TaNbW2Se8 (P3m1), Mo substituting for W (site 2 of 2), 1 in 8 / DFT-LDA (remark: doubtful: it includes the strain energy of another functional's geometry) / energy of substitution -0.4 eV